Simulation summary

Formula	Symmetry	System	Functional	Remark	Result	measured
DyIrAl₂	#63	-	PBEsol	not the ground state	V/N 19 Å^3/atom	-
Zn₃SnSe₄	#121	-	PBE0-1/3	-	computed minimum vertical band gap 3.187 eV	-
HfZnBi	#139	-	r2SCAN	-	V/N 22 Å^3/atom	-
LaPdSi₂	#63	-	PET-OMAD-S (machine-learned potential)	-	E_f -0.9 eV atom⁻¹	-
CuScSe₂	#156	-	r2SCAN	-	C13 48.96 GPa; C33 120.7 GPa; C44 26.04 GPa; Hill-averaged Poisson ratio 0.315; longitudinal sound velocity vl (polycrystalline) 4.720 km s⁻¹; transverse sound velocity vt of the polycrystalline aggregate 2.454 km s⁻¹	-
GaB2As2Sb	Imm2	+1% biaxial strain in the (100) plane	LDA	-	electronic DOS in a window of about ±0.2 eV centered on the Fermi energy 0.135 states/eV per atom	-
CS2	Pbcn	at 1.5 GPa	r2SCAN+D3(BJ)	-	V/N 23 Å^3/atom	-
Mo₃Pt₅	#65	-	PBEsol+DMFT	-	computed E_gap 0.0 eV	-
LaFCl2	P63/mmc	-	DD-PBE0	-	computed E_gap 7.2 eV	-
Mg₂Hg₂S₃Te	#47	-	WC	-	electronic DOS in a window of about ±0.2 eV centered on the Fermi energy 0.186 states/eV per atom	-
OF2	Pnma	at 2 GPa	HSEsol	-	computed minimum vertical band gap 5.152 eV	-
PbCoS2	P4/nmm	no spin	PBEsol	-	V/N 18 Å^3/atom	-
C6H8Bi8S8	C2/m	at 3 GPa	HSE06+D3(BJ)	-	computed E_gap 0.0 eV	-
Mn3Si	P63/mmc	on the lattice of Mn3Ge	HSE06	-	electronic DOS in a window of about ±0.2 eV centered on the Fermi energy 0.354 states/eV per atom; spin polarisation near the Fermi level -2.25 %; max. atomic spin moment ms 3.417 Bohr magnetons	unstrained Mn3Si (Heusler type, Fm-3m): ordered moment = 0.2 μB (for Mn, Mn II site, approximate)
C16H12N8Se2	P-1	-	rVV10	-	E_f 0.1 eV atom⁻¹	-
Sn₄Ge₁₀SiC	#1	-1.5% biaxial strain in the (001) plane	PBEsol	-	V/N 23 Å^3/atom	-
Ni₅Au₂Sb	#139	-	HSE06	doubtful: it relaxed to a cell whose proportions differ from the given one's by over 8%	computed E_gap 0.0 eV	-
Pt2PdFe9	P4/mmm	-	TM	-	total magnetic moment per atom 2.1 μ_B/atom	-
Pb3ZrTiSnO9	Cm	-1% biaxial strain in the (010) plane	r2SCAN	-	V/N 14 Å^3/atom	-
Pd2P	Cmc21	-	optB88-vdW	-	electronic DOS in a window of about ±0.4 eV centered on the Fermi energy 0.365 states/eV per atom	-
C32H16O6	P21/c	at 1 GPa	PBEsol+D3	-	computed E_gap 0.7 eV	-
KLaSn2O6	P4/mmm	+1.2% uniaxial strain along [100]	vdW-DF-cx	-	computed minimum vertical band gap 1.244 eV	-
Ti₂Pt₃Ni₃	#47	-0.5% uniaxial strain along [010]	PBEsol	-	V/N 13 Å^3/atom	-
Ti₃Co₂Cu	#123	+2.25% shear strain between [001] and [100]	LDA (VWN)	-	electronic DOS in a window of about ±0.2 eV centered on the Fermi energy 1.218 states/eV per atom	-